DFT results

crystal & space group & system & method & theoretical band gap [eV] \\
\hline
VTi$_3$C$_2$P$_2$ & P$\bar{3}$m1 & - & MS-PBEl & 0.0 \\
GaSc$_2$N$_3$ (gallium scandium nitride) & Cmcm & +1.5% equibiaxial strain in (100) & PBEsol & 1.1 \\
body-centered cubic trisilver phosphate & - & +0.8% uniaxial strain parallel to [001] & sX-LDA & 1.8 \\
KPN₅O₂ & P2₁/c, monoclinic & - & PBEsol & 0.0 \\